Relaxed structures from a DFT study of these cases:
- W on Ga's site with added H near the interface of amorphous SiO2 on β-Ga2O3(-201)
- W on Ga's site near the interface of amorphous SiO2 on β-Ga2O3(-201)

They can include metastable forms and reference structures, such as a clean host or a free molecule. Learned potentials proposed many of the starting structures, and made any amorphous part.

A periodic cell (Ga59O156Si33W, charge +1, net moment 2 μB), relaxed in r2SCAN:
249
Lattice="10.5862 0 0 0.3246 10.5813 0 0 0 27.0751" pbc="T T T"
Ga 4.102 6.839 0.303
Ga 8.001 0.598 0.376
Ga 10.27 2.893 0.639
Ga 1.764 4.767 0.691
O 9.788 1.111 0.85
O 3.517 5.171 0.858
O 5.827 7.176 0.907
O 8.057 9.399 0.903
O 1.429 3.036 1.137
O 8.974 6.539 1.061
O 2.074 0.334 1.232
Ga 6.383 8.842 1.311
O 10.767 8.886 1.273
O 6.954 1.641 1.427
O 3.042 8.002 1.392
O 4.123 2.385 1.486
O 6.304 4.48 1.469
O 5.144 10.115 1.53
O 9.084 3.857 1.592
O 0.843 5.974 1.707
Ga 4.564 4.095 2.22
Ga 0.158 0.082 2.282
Ga 5.325 1.217 2.342
Ga 7.451 3.24 2.311
Ga 6.593 6.111 2.333
Ga 9.042 8.458 2.274
Ga 2.481 2.099 2.412
Ga 1.485 7.55 2.43
Ga 3.53 9.613 2.414
Ga 9.703 5.46 2.541
O 7.207 7.999 2.981
O 0.798 1.521 3.332
O 1.713 9.315 3.337
O 9.534 10.052 3.276
O 2.99 3.678 3.419
O 5.091 5.681 3.401
O 10.046 7.285 3.428
O 3.495 0.746 3.466
O 5.792 2.877 3.465
O 7.964 5.315 3.461
O 6.365 0.109 3.656
O 8.533 2.287 3.68
O 4.534 8.549 3.69
O 10.715 4.391 3.765
O 2.316 6.546 3.809
Ga 8.04 0.606 4.169
Ga 10.236 2.684 4.204
Ga 1.851 4.821 4.237
Ga 4.048 6.876 4.258
Ga 6.2 9.045 4.25
Ga 1.548 9.418 5.222
Ga 3.415 0.941 5.301
Ga 5.602 3.078 5.265
Ga 7.787 5.212 5.296
Ga 9.949 7.311 5.288
O 5.093 1.413 5.894
O 7.283 3.552 5.898
O 9.461 5.655 5.936
O 1.031 7.775 5.884
O 3.215 9.848 5.864
O 0.062 0.029 6.027
O 6.602 6.402 6.046
O 8.743 8.495 6.024
O 7.896 0.71 6.058
O 2.261 2.142 6.088
O 10.099 2.81 6.086
O 4.445 4.249 6.088
O 1.686 4.918 6.111
O 3.861 7.029 6.109
O 6.029 9.161 6.083
Ga 9.404 10.035 7.039
Ga 6.105 0.353 7.104
Ga 0.709 1.554 7.084
Ga 8.314 2.447 7.075
Ga 2.903 3.664 7.116
Ga 10.522 4.536 7.109
Ga 5.063 5.78 7.091
Ga 2.097 6.663 7.082
Ga 7.213 7.916 7.101
Ga 4.244 8.801 7.095
O 9.513 1.215 8.092
O 3.289 5.413 8.12
O 5.461 7.547 8.082
O 2.711 8.19 8.13
O 7.625 9.679 8.083
O 4.876 10.341 8.137
O 6.793 1.854 8.201
O 1.113 3.316 8.165
O 8.967 3.93 8.203
O 0.554 6.069 8.161
O 1.707 0.492 8.341
O 6.089 4.714 8.345
O 10.415 8.953 8.282
O 3.916 2.609 8.39
O 8.232 6.822 8.367
Ga 9.951 7.271 8.818
Ga 7.774 5.121 8.904
Ga 1.531 9.387 8.852
Ga 3.388 0.937 8.98
Ga 5.598 3.043 8.967
Ga 9.364 1.37 9.927
Ga 5.219 7.716 9.902
Ga 7.412 9.946 9.914
Ga 0.958 3.451 10.029
Ga 3.136 5.542 9.961
O 6.944 8.207 10.409
O 9.15 10.282 10.409
O 4.824 6.012 10.475
O 0.414 1.809 10.607
O 2.627 3.913 10.632
O 9.819 7.348 10.715
O 4.187 8.955 10.694
O 1.338 9.445 10.697
O 5.963 0.423 10.846
O 3.151 1.165 10.802
O 5.567 3.226 10.835
O 7.613 5.12 10.812
O 2.041 6.802 10.751
O 10.355 4.614 10.941
O 8.317 2.286 11.287
W 7.962 7.057 11.613
Ga 10.263 9.24 11.603
Ga 0.565 6.178 11.701
Ga 2.707 8.392 11.75
Ga 5.696 4.894 11.778
Ga 1.509 0.731 11.914
Ga 6.415 1.875 12.026
Ga 3.547 2.818 12.017
Ga 8.79 4.079 11.986
Ga 4.664 10.486 11.972
O 8.663 8.753 12.459
O 6.344 6.495 12.589
O 10.406 0.19 12.662
O 2.946 10.016 12.708
O 4.751 1.606 12.827
O 0.685 7.854 12.836
O 1.941 2.322 12.946
O 4.199 4.44 12.857
Ga 9.132 1.405 12.97
O 1.441 5.16 13.033
O 8.941 5.927 12.995
O 3.661 7.288 13.001
O 6.962 3.69 13.188
O 5.711 9.389 13.189
O 7.476 0.773 13.38
O 9.699 3.102 13.372
Ga 7.476 9.553 13.594
Ga 3.106 5.701 13.651
Ga 5.356 7.678 13.746
Ga 0.859 3.542 13.767
Si 8.415 6.573 14.492
O 7.382 7.847 14.519
Si 0.568 7.891 14.474
Si 6.965 3.856 14.851
O 0.866 9.391 14.94
O 1.672 6.864 15.065
O 9.783 7.233 15.067
O 7.765 5.256 15.189
O 4.82 7.224 15.409
O 7.65 2.55 15.531
O 5.477 3.963 15.511
O 0.722 4.211 15.464
O 9.239 0.385 15.605
O 3.136 5.155 15.662
Si 1.499 5.506 15.977
Si 0.472 10.442 16.102
O 1.118 1.153 16.295
Si 8.089 1.258 16.398
O 3.2 2.787 16.419
Si 4.16 4.078 16.425
Si 4.835 8.025 16.777
O 3.888 9.366 16.837
O 6.838 0.339 16.872
O 6.366 8.474 17.142
Si 2.089 2.007 17.306
O 0.943 5.962 17.39
O 0.497 9.543 17.432
O 8.892 1.705 17.714
O 4.456 4.556 17.945
O 4.221 7.125 17.99
Si 6.737 9.79 18.002
O 2.998 1.054 18.212
O 8.081 4.134 18.17
O 1.269 2.958 18.333
Si 3.791 10.11 18.292
O 9.116 6.426 18.687
Si 4.847 5.896 18.819
O 6.449 6.115 18.789
Si 10.736 6.28 18.774
O 5.347 10.13 18.821
Si 8.424 2.72 18.867
Si 0.978 9.211 18.947
O 7.986 9.532 19.007
Si 7.877 5.457 19.091
O 2.57 9.435 19.141
O 0.72 7.668 19.317
O 7.047 2.192 19.548
Si 0.593 3.447 19.74
O 0.508 5.061 19.75
O 10.539 10.116 19.829
O 9.688 2.827 19.863
O 4.284 5.894 20.331
Si 8.992 9.804 20.265
O 7.874 4.972 20.632
Si 6.921 1.556 21.049
O 8.088 0.458 21.105
O 1.385 3.056 21.066
O 5.471 0.881 21.273
O 9.092 8.56 21.3
O 3.297 10.292 21.724
Si 4.373 5.594 21.943
Si 7.282 4.355 22.017
O 7.309 2.737 22.075
Si 4.122 0.822 22.166
O 3.532 2.307 22.179
O 5.718 4.727 22.164
Si 2.323 3.342 22.348
O 3.01 4.804 22.345
O 0.873 8.798 22.534
Si 9.811 8.664 22.76
Si 2.151 9.784 22.822
O 4.501 6.885 22.918
O 8.256 4.926 23.161
O 1.177 0.591 23.308
O 9.268 10.016 23.492
O 9.305 7.355 23.572
O 4.546 0.513 23.694
O 1.458 3.103 23.725
O 3.053 9.194 24.024
Si 8.257 6.226 24.125
O 6.719 6.64 24.253
Si 0.913 1.728 24.4
Si 5.208 7.182 24.382
Si 4.395 9.895 24.648
O 5.516 8.762 24.664
O 9.92 1.609 24.755
Si 8.99 0.247 24.888
O 8.711 5.801 25.602
O 4.267 6.668 25.579
O 7.671 0.724 25.662
O 1.661 1.433 25.826
O 9.921 9.697 25.907
O 4.076 10.475 26.13
O 0.233 7.225 26.313
O 1.8 9.375 26.339
Si 2.254 0.172 26.671
O 10.709 4.632 26.715
Si 0.367 8.779 26.692
Si 9.781 6.039 26.762

A periodic cell (Ga59O156Si33W, net moment 1 μB), relaxed in r2SCAN:
249
Lattice="10.5862 0 0 0.3246 10.5813 0 0 0 27.0751" pbc="T T T"
Ga 4.106 6.858 0.312
Ga 8.003 0.611 0.384
Ga 10.275 2.903 0.653
Ga 1.769 4.779 0.696
O 9.795 1.119 0.844
O 3.523 5.183 0.844
O 5.833 7.192 0.904
O 8.058 9.411 0.902
O 1.44 3.042 1.121
O 8.971 6.547 1.058
O 2.078 0.339 1.228
Ga 6.384 8.857 1.333
O 10.768 8.896 1.272
O 6.952 1.659 1.422
O 3.042 8.018 1.391
O 4.128 2.396 1.483
O 6.307 4.491 1.463
O 5.144 10.13 1.53
O 9.081 3.875 1.582
O 0.842 5.995 1.692
Ga 4.57 4.106 2.221
Ga 0.165 0.092 2.288
Ga 7.454 3.255 2.318
Ga 6.599 6.12 2.331
Ga 9.044 8.473 2.28
Ga 5.327 1.229 2.351
Ga 2.487 2.111 2.413
Ga 1.488 7.561 2.439
Ga 3.536 9.624 2.428
Ga 9.704 5.475 2.546
O 7.214 8.009 2.982
O 0.801 1.54 3.32
O 1.718 9.329 3.336
O 9.537 10.067 3.27
O 2.993 3.695 3.406
O 5.092 5.694 3.389
O 10.053 7.298 3.423
O 3.499 0.76 3.467
O 5.795 2.889 3.466
O 7.965 5.323 3.459
O 6.378 0.111 3.643
O 8.545 2.293 3.663
O 0.145 4.394 3.741
O 4.552 8.551 3.681
O 2.332 6.548 3.794
Ga 8.046 0.62 4.177
Ga 10.241 2.697 4.212
Ga 1.858 4.831 4.245
Ga 4.059 6.884 4.27
Ga 6.211 9.053 4.267
Ga 1.549 9.439 5.232
Ga 3.418 0.955 5.311
Ga 5.604 3.096 5.273
Ga 7.785 5.237 5.304
Ga 9.947 7.335 5.292
O 5.102 1.422 5.882
O 7.291 3.567 5.881
O 9.471 5.667 5.907
O 1.041 7.786 5.861
O 3.225 9.855 5.852
O 0.059 0.062 6.004
O 6.594 6.428 6.033
O 8.734 8.523 5.999
O 7.897 0.737 6.053
O 2.261 2.164 6.073
O 10.099 2.834 6.082
O 4.447 4.271 6.083
O 1.69 4.932 6.106
O 3.863 7.042 6.11
O 6.025 9.177 6.088
Ga 9.4 10.062 7.036
Ga 6.106 0.376 7.117
Ga 0.708 1.579 7.086
Ga 8.309 2.478 7.087
Ga 2.904 3.681 7.121
Ga 10.516 4.56 7.115
Ga 5.067 5.797 7.111
Ga 2.098 6.68 7.084
Ga 7.212 7.936 7.113
Ga 4.247 8.814 7.112
O 9.514 1.241 8.084
O 3.29 5.426 8.119
O 0.552 6.095 8.136
O 5.458 7.558 8.091
O 2.704 8.21 8.117
O 7.632 9.706 8.07
O 4.874 10.362 8.131
O 6.789 1.882 8.195
O 1.114 3.331 8.156
O 8.961 3.965 8.192
O 10.43 8.977 8.241
O 1.717 0.506 8.319
O 6.103 4.724 8.344
O 8.248 6.832 8.332
O 3.925 2.619 8.375
Ga 9.957 7.303 8.818
Ga 7.779 5.151 8.948
Ga 1.534 9.409 8.856
Ga 3.39 0.953 8.985
Ga 5.597 3.063 8.989
Ga 9.362 1.374 9.929
Ga 5.238 7.72 9.936
Ga 7.415 9.945 9.924
Ga 0.958 3.455 10.03
Ga 3.139 5.547 9.969
O 6.939 8.233 10.395
O 9.159 10.282 10.391
O 4.827 6.009 10.474
O 0.421 1.806 10.59
O 2.63 3.909 10.617
O 9.899 7.405 10.682
O 4.169 8.956 10.689
O 1.357 9.475 10.693
O 5.963 0.433 10.85
O 3.151 1.163 10.799
O 7.569 5.046 10.833
O 2.045 6.798 10.755
O 5.519 3.208 10.852
O 10.346 4.612 10.916
O 8.317 2.272 11.287
W 7.985 7.022 11.578
Ga 10.267 9.226 11.582
Ga 0.536 6.19 11.686
Ga 5.692 4.891 11.791
Ga 2.7 8.386 11.763
Ga 1.509 0.718 11.908
Ga 3.555 2.8 12.004
Ga 8.792 4.072 11.994
Ga 4.669 10.463 11.98
Ga 6.405 1.868 12.064
O 8.706 8.718 12.47
O 10.41 0.181 12.655
O 6.344 6.4 12.671
O 2.946 10.013 12.716
O 4.736 1.578 12.844
O 0.721 7.849 12.833
Ga 9.122 1.383 12.948
O 1.94 2.316 12.932
O 4.18 4.414 12.862
O 1.419 5.156 13.021
O 8.976 5.866 12.984
O 3.657 7.281 13.007
O 6.947 3.606 13.21
O 5.708 9.354 13.182
O 7.476 0.74 13.388
O 9.697 3.074 13.371
Ga 3.09 5.689 13.614
Ga 7.483 9.502 13.554
Ga 0.852 3.532 13.748
Ga 5.385 7.624 13.733
Si 8.391 6.542 14.437
O 7.376 7.834 14.54
Si 0.552 7.867 14.462
Si 6.958 3.828 14.855
O 0.849 9.366 14.947
O 9.767 7.199 15.032
O 1.661 6.852 15.074
O 7.756 5.229 15.176
O 4.811 7.223 15.409
O 5.472 3.934 15.531
O 0.728 4.185 15.459
O 9.225 0.353 15.636
O 7.646 2.533 15.565
O 3.13 5.141 15.67
Si 1.494 5.487 15.966
Si 0.461 10.414 16.106
O 1.107 1.126 16.308
Si 8.079 1.235 16.413
O 3.192 2.767 16.435
Si 4.148 4.063 16.425
Si 4.825 8.017 16.772
O 3.881 9.361 16.85
O 6.819 0.333 16.902
O 6.351 8.461 17.166
Si 2.075 1.987 17.31
O 0.934 5.934 17.388
O 0.497 9.516 17.44
O 8.879 1.675 17.739
O 4.443 4.541 17.952
O 4.21 7.117 17.992
Si 6.72 9.778 18.017
O 2.976 1.038 18.234
O 8.081 4.12 18.176
O 1.252 2.939 18.339
Si 3.781 10.097 18.305
O 9.107 6.419 18.684
Si 4.838 5.884 18.81
O 6.441 6.098 18.788
Si 10.728 6.263 18.763
O 5.333 10.122 18.844
Si 8.415 2.705 18.874
Si 0.976 9.187 18.95
O 7.97 9.521 19.027
Si 7.872 5.447 19.086
O 2.565 9.412 19.158
O 0.714 7.645 19.323
O 7.034 2.195 19.565
Si 0.578 3.435 19.74
O 0.489 5.047 19.751
O 10.537 10.094 19.836
O 9.674 2.814 19.878
O 4.284 5.887 20.33
Si 8.989 9.796 20.268
O 7.87 4.971 20.632
O 8.103 0.461 21.107
Si 6.928 1.552 21.061
O 1.368 3.056 21.072
O 5.487 0.862 21.301
O 9.081 8.559 21.312
O 3.303 10.284 21.723
Si 4.375 5.589 21.938
Si 7.283 4.354 22.018
O 3.535 2.308 22.138
O 7.313 2.735 22.089
Si 4.12 0.822 22.164
O 5.718 4.72 22.169
Si 2.324 3.339 22.338
O 3.011 4.801 22.344
O 0.87 8.796 22.536
Si 9.808 8.667 22.766
Si 2.15 9.782 22.818
O 4.503 6.879 22.914
O 8.256 4.931 23.162
O 1.177 0.592 23.294
O 9.269 10.022 23.497
O 9.303 7.358 23.581
O 4.509 0.543 23.708
O 1.478 3.096 23.725
O 3.048 9.192 24.022
Si 8.257 6.226 24.132
O 6.718 6.64 24.259
Si 0.927 1.722 24.398
Si 5.211 7.193 24.373
O 5.526 8.779 24.611
Si 4.39 9.897 24.643
O 9.934 1.609 24.754
Si 8.996 0.255 24.894
O 8.712 5.797 25.605
O 4.271 6.707 25.581
O 7.68 0.738 25.665
O 1.686 1.42 25.812
O 9.923 9.702 25.907
O 4.084 10.447 26.136
O 0.226 7.233 26.305
O 1.799 9.374 26.335
Si 2.262 0.162 26.675
O 10.715 4.64 26.713
Si 0.366 8.782 26.696
Si 9.783 6.042 26.767

A periodic cell (Ga59O156Si33W, charge -1, net moment 2 μB), relaxed in r2SCAN:
249
Lattice="10.5862 0 0 0.3246 10.5813 0 0 0 27.0751" pbc="T T T"
Ga 4.109 6.853 0.31
Ga 8.004 0.606 0.386
Ga 10.274 2.893 0.644
Ga 1.776 4.77 0.686
O 9.8 1.105 0.827
O 3.534 5.17 0.82
O 5.84 7.187 0.885
O 8.06 9.403 0.882
O 8.98 6.541 1.044
O 1.445 3.03 1.102
O 2.086 0.333 1.216
Ga 6.387 8.851 1.331
O 10.772 8.887 1.256
O 6.95 1.659 1.409
O 3.043 8.012 1.379
O 4.13 2.389 1.473
O 6.311 4.485 1.451
O 5.144 10.125 1.516
O 9.085 3.872 1.57
O 0.845 5.989 1.672
Ga 4.575 4.099 2.214
Ga 0.166 0.084 2.287
Ga 5.327 1.222 2.349
Ga 7.457 3.252 2.316
Ga 6.601 6.114 2.321
Ga 9.046 8.466 2.269
Ga 2.489 2.107 2.407
Ga 1.49 7.551 2.436
Ga 3.542 9.616 2.427
Ga 9.707 5.469 2.541
O 7.219 7.999 2.965
O 0.805 1.538 3.307
O 1.721 9.323 3.325
O 9.535 10.059 3.257
O 2.994 3.693 3.391
O 7.967 5.312 3.449
O 5.091 5.689 3.374
O 10.06 7.29 3.411
O 3.503 0.755 3.458
O 5.795 2.885 3.458
O 6.378 0.101 3.632
O 8.548 2.284 3.651
O 0.149 4.388 3.731
O 4.56 8.544 3.674
O 2.338 6.538 3.785
Ga 8.046 0.61 4.176
Ga 10.243 2.69 4.21
Ga 1.861 4.823 4.246
Ga 4.064 6.878 4.27
Ga 6.222 9.041 4.272
Ga 1.549 9.434 5.227
Ga 3.419 0.949 5.306
Ga 5.603 3.092 5.269
Ga 7.784 5.234 5.299
Ga 9.946 7.332 5.286
O 5.101 1.419 5.88
O 7.29 3.563 5.878
O 9.471 5.663 5.905
O 1.042 7.779 5.857
O 3.226 9.85 5.85
O 0.058 0.056 5.999
O 7.894 0.734 6.05
O 6.593 6.425 6.034
O 8.731 8.517 5.999
O 2.261 2.159 6.071
O 10.099 2.831 6.078
O 4.444 4.268 6.079
O 1.689 4.927 6.106
O 3.859 7.037 6.108
O 6.021 9.175 6.093
Ga 9.399 10.056 7.033
Ga 6.105 0.371 7.118
Ga 0.708 1.571 7.081
Ga 8.309 2.47 7.082
Ga 2.904 3.675 7.121
Ga 10.516 4.555 7.114
Ga 5.064 5.794 7.109
Ga 2.095 6.676 7.084
Ga 7.209 7.933 7.119
Ga 4.245 8.81 7.113
O 9.516 1.232 8.079
O 3.288 5.421 8.121
O 0.552 6.089 8.142
O 5.452 7.552 8.093
O 2.702 8.205 8.122
O 7.634 9.702 8.072
O 4.874 10.357 8.138
O 6.791 1.875 8.199
O 1.116 3.325 8.157
O 8.963 3.954 8.193
O 10.427 8.972 8.247
O 1.715 0.504 8.325
O 6.096 4.72 8.348
O 8.242 6.827 8.347
O 3.922 2.618 8.384
Ga 9.954 7.298 8.818
Ga 7.777 5.139 8.939
Ga 1.531 9.405 8.857
Ga 3.389 0.949 8.987
Ga 5.598 3.056 8.992
Ga 9.351 1.382 9.921
Ga 5.237 7.725 9.939
Ga 7.409 9.937 9.927
Ga 0.955 3.449 10.028
Ga 3.135 5.545 9.967
O 6.92 8.244 10.4
O 9.154 10.288 10.401
O 4.821 6.013 10.486
O 0.412 1.803 10.603
O 2.626 3.909 10.63
O 9.896 7.386 10.687
O 4.159 8.958 10.696
O 1.345 9.467 10.699
O 3.147 1.166 10.805
O 7.593 5.067 10.834
O 2.048 6.791 10.776
O 5.962 0.433 10.863
O 5.53 3.219 10.861
O 10.35 4.603 10.931
O 8.309 2.275 11.303
W 7.994 7.021 11.613
Ga 10.254 9.227 11.584
Ga 0.527 6.186 11.691
Ga 5.694 4.902 11.792
Ga 2.691 8.392 11.764
Ga 1.5 0.72 11.912
Ga 3.55 2.799 12.006
Ga 8.798 4.078 12.005
Ga 4.664 10.466 11.977
Ga 6.401 1.872 12.066
O 8.698 8.739 12.49
O 10.406 0.175 12.669
O 6.322 6.402 12.699
O 2.939 10.018 12.722
O 0.705 7.853 12.843
Ga 9.115 1.381 12.934
O 4.732 1.583 12.85
O 1.938 2.315 12.948
O 4.184 4.412 12.87
O 1.409 5.159 13.039
O 9.005 5.839 13.022
O 3.636 7.297 13.03
O 6.942 3.622 13.223
O 5.694 9.365 13.204
O 7.471 0.754 13.415
O 9.691 3.066 13.39
Ga 3.087 5.686 13.588
Ga 7.471 9.518 13.564
Ga 5.369 7.631 13.737
Ga 0.843 3.53 13.754
Si 8.392 6.541 14.443
O 7.373 7.832 14.538
Si 0.541 7.872 14.468
Si 6.955 3.841 14.861
O 0.85 9.37 14.957
O 1.648 6.862 15.091
O 9.757 7.214 15.054
O 7.748 5.24 15.203
O 4.81 7.231 15.423
O 5.469 3.939 15.544
O 0.726 4.183 15.473
O 7.642 2.548 15.584
O 9.22 0.353 15.655
O 3.126 5.149 15.685
Si 1.49 5.492 15.967
Si 0.458 10.417 16.109
O 1.102 1.131 16.318
Si 8.075 1.245 16.415
O 3.194 2.769 16.45
Si 4.143 4.072 16.429
Si 4.823 8.027 16.779
O 6.812 0.348 16.913
O 3.879 9.373 16.86
O 6.347 8.473 17.179
Si 2.07 1.995 17.315
O 0.935 5.932 17.398
O 0.5 9.522 17.447
O 8.875 1.679 17.748
O 4.441 4.548 17.959
O 4.209 7.13 18.005
Si 6.716 9.793 18.023
O 2.961 1.044 18.249
O 8.083 4.128 18.18
O 1.246 2.949 18.344
Si 3.777 10.106 18.314
O 9.105 6.428 18.689
Si 4.836 5.891 18.812
O 6.44 6.106 18.792
Si 10.727 6.269 18.765
Si 8.413 2.713 18.877
O 5.33 10.137 18.853
Si 0.977 9.191 18.954
O 7.968 9.532 19.031
Si 7.87 5.456 19.087
O 2.566 9.412 19.168
O 0.712 7.65 19.329
O 7.031 2.207 19.57
Si 0.573 3.445 19.743
O 0.48 5.056 19.761
O 10.54 10.103 19.839
O 9.67 2.822 19.884
O 4.284 5.889 20.332
Si 8.991 9.805 20.268
O 7.868 4.978 20.634
O 8.108 0.472 21.106
Si 6.931 1.56 21.064
O 1.369 3.064 21.072
O 5.494 0.865 21.302
O 9.082 8.564 21.307
O 3.311 10.288 21.712
Si 4.378 5.592 21.939
Si 7.286 4.359 22.02
O 3.539 2.314 22.123
O 7.317 2.74 22.092
Si 4.122 0.828 22.16
O 5.719 4.719 22.17
Si 2.327 3.342 22.338
O 3.014 4.804 22.345
O 0.875 8.8 22.523
Si 9.813 8.671 22.761
Si 2.156 9.786 22.808
O 4.511 6.885 22.905
O 8.265 4.933 23.158
O 1.185 0.6 23.272
O 9.273 10.026 23.484
O 9.315 7.358 23.567
O 4.504 0.554 23.705
O 1.485 3.095 23.722
O 3.055 9.194 24.007
Si 8.269 6.23 24.13
O 6.73 6.647 24.239
Si 0.935 1.718 24.393
Si 5.222 7.2 24.366
O 5.538 8.788 24.58
Si 4.395 9.899 24.635
O 9.943 1.604 24.739
Si 9.004 0.25 24.891
O 8.721 5.8 25.598
O 4.284 6.717 25.569
O 7.687 0.732 25.656
O 1.704 1.408 25.794
O 9.937 9.689 25.882
O 4.094 10.438 26.127
O 0.235 7.228 26.284
O 1.807 9.369 26.317
Si 2.272 0.153 26.672
O 10.724 4.635 26.691
Si 0.376 8.774 26.687
Si 9.799 6.036 26.763
